Within LDA, hexagonal ordered In$_{0.5}$Ga$_{0.5}$Se$_{0.5}$Te$_{0.5}$ in P6$_3$mc, No. 186 (remark: doubtful: it includes the strain energy of another functional's geometry) is found to have an energy of formation of -0.37 eV/atom.
a (11-20)-oriented trigonal AcO$_6$ScTe surface in P312, No. 149 (10.7 Å thick) was studied in HSE06, where its surface energy equals 1.24 J/m2.
Within r2SCAN+SOC, monoclinic Ag$_2$Ba$_2$Se$_5$Th in C2/m, No. 12 is found to have a mean electron mass of 0.54 m_e.
monoclinic Fe$_3$Mn$_2$ in C2/m, No. 12 was studied in PET-OMat-S (machine-learned potential), where its volume equals 11.2 Å³/atom.
Within r²SCAN, CrNi3Mo4B4 in Aem2 is found to have a volume of 10.5 Å³/atom.
Within r²SCAN, tetragonal CdLi$_2$SiTe$_4$ in I-42m, No. 121 is found to have an energy of formation of -0.63 eV/atom.
tetragonal AsBa$_4$ in I4/m, No. 87 was studied in HSEsol, where its density of states within about 0.4 eV of the Fermi level equals 0.770 states/eV per atom.
a (100)-oriented tetragonal RuSb$_2$Y surface in P4/nmm, No. 129 (13.0 Å thick) was studied in HSE06, where its density of states within about 0.2 eV of the Fermi level equals 0.309 states/eV per atom.